Crystal	Symmetry	Case	Functional	Remark	Result
IrAl	Pm-3m	Sn(Al) center	PBEsol on r2SCAN geometries	not checked against measurements	dissolution energy of Sn with elemental bulk Sn and Al as reference states 3.13 eV
Ti2AlC	P63/mmc	Pd(Al) center	r2SCAN meta-GGA	not checked against measurements	dissolution energy of Pd with elemental bulk Pd and Al as reference states 0.56 eV
extra Rh in BPSG doped at 3 B and 2 P per 14 Si	-	charge -1, Fermi level at mid-gap, mean over cells' lowest sites	PBEsol on r2SCAN geometries	not checked against measurements; the glass is a bond-switching model	heat of solution relative to bulk Rh 4.07 eV; solution energy relative to an isolated Rh atom -2.61 eV
glassy ZrSiO4	-	one Ar atom, at one cell's lowest site, centred 1.95 Å from the nearest atom of the undisturbed glass, closest contact Ar to O 2.77 Å	r2SCAN on r2SCAN+rVV10 geometries	not checked against measurements; a learned potential made the glass; bonds of the glass change	incorporation energy relative to the isolated gas species (negative if bound) 0.62 eV
an extra Ir atom in hydrogenated amorphous silicon carbonitride (SiCN:H) with 21% H	-	charge -1, Fermi level at mid-gap, mean over cells' lowest sites	r2SCAN+rVV10 on r2SCAN geometries	not checked against measurements; the glass is a bond-switching model; the guest binds to a flaw of the glass in some cells; the glass settled further in some cells	heat of solution relative to bulk Ir 0.08 eV; solution energy relative to an isolated Ir atom -7.50 eV
IrO2	P42/mnm	Rh(i) center	PBEsol on r2SCAN geometries	not checked against measurements	heat of solution of Rh from bulk rhodium 5.16 eV
RuO2	P42/mnm	B(i) center, most stable site, B next to 4 O, B taken from α-rhombohedral B	r2SCAN meta-GGA	not checked against measurements; run without spin, though r2SCAN would give the crystal moments	E_sol (no ZPE) -2.07 eV
ZrSi2	Cmcm	Ni(i) center	RPBE on r2SCAN geometries	not checked against measurements	heat of solution of Ni from bulk nickel -0.94 eV